We ran RPBE//r2SCAN+rVV10 on an inhibitor layer of butylphosphonic acid (bound by BuPO3H2 → PC4H10O3* + ½ H2) on pristine TiN(100) (supercell area of 1.78 nm²) (remark: r2SCAN+rVV10 missed its lab check on layers' densities and losses; its electronic state is in doubt) and found that its reaction energy per added molecule from 0 to 0.6 per nm² is -1.40 eV, its reaction energy per added molecule from 0.6 to 1.1 per nm² is -1.96 eV, its reaction energy per added molecule from 1.1 to 1.7 per nm² is -1.39 eV, its reaction energy per added molecule from 1.7 to 2.2 per nm² is -1.69 eV, its reaction energy per added molecule from 2.2 to 3.4 per nm² is -1.14 eV and its reaction energy per added molecule from 3.4 to 3.9 per nm² is -2.28 eV.

When gaseous Fe(chd)(CO)2 (name: dicarbonyl(1,3-cyclohexadiene)iron) is calculated with B2GP-PLYP-D3(BJ)//ωB97X-D3(BJ) (remark: not checked against measurements; a ground state's spin is unsure; spin-contaminated), the EA_v is 1.29 eV.

When dissociative electron attachment to gas-phase SnOBr yielding SnO⁻ + Br is calculated with CCSD(T)//ωB97X-D3(BJ) (remark: not checked against measurements), the thermochemical threshold E_th(0 K) is 0.52 eV.

When ZB GaN containing 16.7% calcium and 16.7% zirconium (cation basis) (unstressed, disorder represented by a single Ga₃₂Ca₈Zr₈N₄₈ quasirandom cell) is calculated with DFT-LDA (remark: not checked against measurements), the cell parameter a is 4.648 angstrom.

We ran PBEsol (partly with r2SCAN force constants) + T-matrix and Boltzmann transport on the Sc_{Ga} defect in monoclinic gallium oxide (octahedral Ga position, charge q = 0, defect density 1e20 cm⁻³) (remark: the same calculation in r2SCAN missed its lab check; the longest shear waves are probably too slow) and found that its avg. phonon-defect relaxation rate 1/τ_def (f = 1 THz) is 0.061 ns⁻¹.

When a Ga atom (bonded to 4 O; 3.06 Å from the defect) at interstitial H (charge -1; as H on metal; nearest metals Ga at 1.6 Å, Zn at 1.7 Å, Ga at 3.1 Å, Ga at 3.1 Å and Ga at 3.1 Å) in low-density amorphous InGaZnO₄ (5.53 g/cm³) is calculated with HSE06 on r2SCAN geometries (remark: such values missed their lab check; a learned potential made the glass; usually not the lowest form at this charge), the ⁷¹Ga quadrupolar coupling constant C_Q is 16.9 MHz.

We ran transition-state theory on r2SCAN+rVV10 on 1,2-ethanedithiol adsorbed on amorphous Al2O3 with 7.2 OH per nm² (1.11 nm² cell) (remark: not checked against measurements; one patch of a glass that a learned potential made; the slab has a lower form) and found that its Arrhenius E_des for intact molecular desorption at 250 °C is 0.95 eV, its log10 of the prefactor of molecular desorption in s⁻¹ at 250 °C is 18.1, its log10(k_des/s⁻¹) for molecular desorption at 150 °C is 6.7, its log10(k_des/s⁻¹) for molecular desorption at 250 °C is 8.9, its log10(k_des/s⁻¹) for molecular desorption at 350 °C is 10.3 and its log10(k_des/s⁻¹) for molecular desorption at 450 °C is 11.4.

When a polycrystalline L12 Al3Sc interconnect line with a 2 nm nonconducting liner (trench twice as deep as wide, 295 K, diffuse walls, grains as long as the conductor is wide) is calculated with LAK + a Boltzmann-Landauer line model (remark: not checked against measurements; some of the line model's inputs missed their lab checks; the grain boundaries' resistance may depend on the cell), the R/L at 10 nm trench width is 4770 Ω/μm, the R/L at 15 nm trench width is 1020 Ω/μm, the R/L at 20 nm trench width is 389 Ω/μm and the R/L at 50 nm trench width is 27.3 Ω/μm.

When cleavage through a sheet of interstitial H in the (111) plane of silicon (Fd-3m, #227) (3.9 H atoms/nm² (1 per 2 primitive surface cells), charge-neutral supercell, cleaved between atomic layers 2.36 Å apart, H on the relaxed cleavage surface) is calculated with r²SCAN (remark: may depend on the slab's thickness; may be a surface state), the vacuum-referenced binding energy of the highest occupied state of the H-bearing face is 4.85 eV.

When an O atom (bonded to 2 In and 2 Ga; 2.88 Å from the defect) at an O vacancy (charge 0; the missing O was bonded to 3 In; nearest metals In at 1.7 Å, In at 1.9 Å, In at 2.6 Å, Ga at 3.4 Å and Ga at 3.5 Å) in amorphous In-Ga-O with In:Ga = 1:1 is calculated with HSE06 on r2SCAN geometries (remark: such values missed their lab check; a learned potential made the glass), the ¹⁷O NMR quadrupolar coupling parameter C_Q is 3.24 MHz.

We ran r2SCAN+rVV10 on the reaction O-H* + WF6 → O-WF5* + HF (first ligand exchange) on hydroxylated monoclinic HfO2(-111), with 2.3 terminal OH and 2.3 bridging OH per nm² (1.31 nm² cell) (remark: other bonds change too; the saddle covers only part of the step) and found that its ZPE(TS) − ZPE(adsorbed state) is -0.09 eV and its zero-point energy correction to the transition-state energy relative to the separated reactants is 0.01 eV.

When a Zn atom (neighbours O at 1.94, 1.95 and 1.96 Å; H at 1.69 Å; nearest metal In at 2.90 Å; 1.69 Å from the defect) at an O vacancy holding one H (charge +1; as H on metal; the missing O was bonded to 3 In and 1 Zn; nearest metals Zn at 1.8 Å, In at 2.2 Å, In at 2.4 Å, In at 2.6 Å and In at 3.2 Å) in amorphous mixed oxide of indium, gallium and zinc in the atomic proportions 2:1:2 is calculated with LAK on r2SCAN geometries (remark: such values missed their lab check; a learned potential made the glass; the sign means little, as η is near 1), the ⁶⁷Zn C_Q is 16.3 MHz and the electric field gradient asymmetry parameter is 0.94.

We ran transition-state theory on optB88-vdW//r2SCAN+rVV10 on the reaction MoOCl4 → MoOCl3* + Cl* at a full inhibitor layer of butylphosphonic acid (bound by BuPO3H2 → PC4H10O3* + ½ H2; 5.4 per nm²), less one molecule per cell, on pristine W(110) (1.48 nm² slab cell, gas phase at 10 Pa) (remark: not checked against measurements; a product has no bond to the surface, and might desorb; each molecule is taken to wait as the bound ion; the adsorbed precursor is ionized, so this holds only at about one per cell; the inhibitors move aside, over an unknown barrier; the product can fall back, so it assumes a further step that takes 1 s; the reference layer relaxed to a lower form; with estimated vibrations) and found that its log10 of the site-normalized net reaction rate in s⁻¹ at 250 °C, with competing channels neglected is -2.6, its log10 of the site-normalized net reaction rate in s⁻¹ at 400 °C, with competing channels neglected is -2.3 and its log10 of the site-normalized net reaction rate in s⁻¹ at 550 °C, with competing channels neglected is -2.1.

We ran r2SCAN+rVV10 on N adsorbed on free-standing single-layer h-BN and found that its stable charge state at midgap Fermi level is -1 e.

When the band of the rock of CH3 bonded to N (mixed with the antisymmetric deformation of CH3 bonded to N; the highest in wavenumber of 3 such; one mode per cell) at the reacting site after the step O-H* + Mo(NtBu)2(NMe2)2 → O-Mo(NtBu)2(NMe2)* + HNMe2 on (101) surface of α-cristobalite SiO₂ with 4.9 Q³ silanols/nm² (simulation cell of 1.6 nm²) is calculated with rev-vdW-DF2 (remark: not checked against measurements; the product may have lower forms), the IR intensity per cell with the field normal to the surface is 8.3 km/mol.

We ran r2SCAN+rVV10 on the reaction SnH3* → SnH* + H2(g) (elimination from an adsorbed fragment; the group's H leaves with one of its own H atoms) at the two atoms of one dimer (Ge-SnH3 and Ge-H) on otherwise H-passivated Si(001)-2×1 surface (surface supercell of 2.36 nm²) (remark: the surface rearranged as it relaxed) and found that its ZPE contribution to the activation energy is -0.08 eV and its zero-point energy correction to the reaction energy to the separated products is -0.11 eV.

We ran rev-vdW-DF2 with spin-orbit coupling on a parallel bilayer of MoS2 in AbA BcB stacking (under a vertical pressure of 4 GPa, sites lettered from the bottom, anions in capitals) (remark: not checked against measurements) and found that its Γ-point valence band edge referenced to the upper vacuum level is -5.472 eV, its fraction of the VBM state localized on layer 1 from the bottom is 46 %, its fraction of the VBM state localized on layer 2 from the bottom is 54 %, its CBM at K vs. vacuum (top surface) is -4.565 eV, its fraction of the CBM state localized on layer 1 from the bottom is 100 % and its fraction of the CBM state localized on layer 2 from the bottom is 0.00 %.

We ran HSE on C_{N}-Ge_{Si} in beta-silicon nitride (P6₃/m, #176) (charge 0, spin 1/2, on the N site with 3 Si at a mean 1.73 Å, about Cs symmetry, nucleus: N with 3 Si at 1.74 to 1.75 Å, 2.84 Å from the atom with the most spin, mean of 2 alike) and found that its site-projected net spin of p character (PAW sphere) is 0.043 electrons.

When the band of the symmetric C-H stretch of CH3 bonded to Si (3 modes per cell) at the reacting site after the step Ge-H* + SiMe3(NMe2) → Ge-SiMe3* + HNMe2 on H-terminated Ge(100)-(2×1) (one H per dimer atom) (simulation cell of 1.3 nm²) is calculated with rev-vdW-DF2 (remark: not checked against measurements; the product may have lower forms), the IR intensity per cell with the field normal to the surface is 8.2 km/mol.

We ran HSE06-D3(BJ)//r2SCAN+rVV10 on the etch step (*NH)2(*O)SiF + HF(g) → (*NH)(*O)SiF2 + *NH2 (HF breaking the Si-N back bond) on amorphous Si₂N₂O with NH₂, OH and NH surface densities of 1.7, 3.4 and 3.4 nm⁻², respectively (Si site with initial bond lengths Si–F 1.59 Å, Si–O 1.64 Å, Si–N 1.69 and 1.71 Å, 1.71 Å bond cleaved, 1.18 nm² cell) (remark: one patch of a glass that a learned potential made; one site of one small amorphous model; the surface is metastable, as it has a lower form) and found that its theoretical energy gap E_g of the thin slab with its surface states prior to the reaction is 5.19 eV, its vacuum-referenced highest occupied eigenvalue of the slab prior to the step is -6.20 eV, its vacuum-referenced lowest unoccupied eigenvalue of the slab prior to the step is -1.01 eV and its theoretical gap between the highest occupied and lowest unoccupied levels of the thin slab at the TS, including surface states is 5.26 eV.

We ran ωB97M-V/C-PCM//B3LYP-D4 with no outer waters and a literature proton hydration energy on the aqueous equilibrium [W(OH)2(H2O)4]²⁺ ⇌ [W(OH)3(H2O)3]⁺ + H⁺ (remark: the same calculation in ωB97M-V/SMD missed its lab check) and found that its pKa value at 25 °C is -10.4.

When the gas-phase reaction ReF3 → ReF2 + F is calculated with a collision-limit estimate on CCSD(T)//PBE0-D3(BJ) (remark: not checked against measurements), the common logarithm of an upper bound on the high-pressure-limit rate constant in s⁻¹ at 200 °C is -30.2, the common logarithm of an upper bound on the high-pressure-limit rate constant in s⁻¹ at 300 °C is -22.0 and the common logarithm of an upper bound on the high-pressure-limit rate constant in s⁻¹ at 400 °C is -16.3.

When a-In-Ga-Zn-O (In:Ga:Zn = 2:3:1) containing an O_i defect (at a site where it rests at charge 0 as a peroxide ion, with O bonded to Ga at 1.95 Å, In at 2.11 Å, and O bonded to Ga at 2.09 Å, In at 2.17 Å, In at 2.27 Å) is calculated with HSE (remark: a learned potential made the glass; not checked against measurements, and a related check on crystals missed; the RPA puts such levels lower in energy; one site in one model), the transition level (0/-2) below E_c is 1.17 eV.

When C on P's site in zinc-blende GaP (F-43m) (charge -1, no free-carrier scattering, 1e20 defects/cm³, 300 K, relaxation-time approximation) is calculated with PBEsol (partly with r2SCAN force constants) + T-matrix and Boltzmann transport (remark: the same calculation in r2SCAN missed its lab check on dopants that give free carriers; the defect's scattering is probably a little low), the ν at 50% cumulative κ_L is 1.8 THz and the phonon mean free path (MFP) at which cumulative κ reaches 50% of the total is 700 nm.